Calculated properties

Formula & Space group & Case & Theory & Remark & Result \\
\hline
PdCu4Bi & F-43m & - & HSE06 & - & mean density of states in a window of roughly ±0.2 eV centred on E$_{F}$ 0.335 states/eV per atom \\
Li$_{4}$NI & R$\bar{3}$m, #166 & - & HSE06 & - & computed band gap 2.67 eV \\
ZnLaNi$_{2}$As$_{2}$ & P$\bar{3}$m1, #164 & - & PBEsol+DMFT & - & long-time d-shell moment in the paramagnet (maximum over sites) 0.068 μ_B; maximum short-time (τ = 0) d-shell moment 0.949 μ_B; quasiparticle mass enhancement factor m*/m$_{b}$ 1.221 \\
NbMoRhAl & P4mm, #99 & - & PET-MAD-S 1.6 (machine-learned potential) & - & ΔE$_{f}$ -0.42 eV per atom \\
ordered Hf$_{0.5}$Zr$_{0.5}$TaSi & I4mm, #107 & - & MS0 & doubtful: it includes the strain energy of another functional's geometry & ΔE$_{f}$ -0.60 eV per atom \\
VIr2Zn & P4/mmm & +1% biaxial strain in the (001) plane & HSE06 & without LO-TO splitting & highest optical phonon frequency at Γ 299 cm-1 \\
ZnBr$_{3}$ & C2, #5 & - & PBEsol & doubtful & lattice constant c 9.063 Å \\
Ru$_{5}$Ge & P$\bar{3}$m1, #164 & - & LDA & - & mean density of states in a window of roughly ±0.2 eV centred on E$_{F}$ 1.124 states/eV per atom \\
Ca$_{3}$HgZn$_{2}$Te$_{6}$ & P3m1, #156 & - & HSE06 & - & average volume per atom 37.3 Å3/atom \\
CsSbTeO$_{6}$ & P312, #149 & - & HSE06 & - & computed band gap 4.45 eV \\
KHCl$_{2}$ & I4/mcm, #140 & - & r2SCAN & without LO-TO splitting & highest optical phonon frequency at Γ 882 cm-1 \\
Ga3B4P7 & I-4m2 & -1% biaxial strain in the (100) plane & r2SCAN & - & average volume per atom 14.8 Å3/atom \\
MgS & I-4m2 & on the lattice of MnS & PBEsol & - & highest zone-center phonon frequency of the computed cell 442.1 cm-1 \\
NaHBrI & Pm & - & r2SCAN & - & ΔE$_{f}$ -0.93 eV per atom \\
Hg3ZnS3Te & R3m & - & Stillinger-Weber (force field) & without LO-TO splitting & highest optical phonon frequency at Γ 398 cm-1 \\
MnAu$_{2}$Ga & Fm$\bar{3}$m, #225 & uniaxial strain ∥ [110]: +1.2% & HSE06 & - & mean density of states in a window of roughly ±0.2 eV centred on E$_{F}$ 0.275 states/eV per atom; near-E$_{F}$ spin polarization -15.89 %; maximum local spin moment 4.498 μ_B \\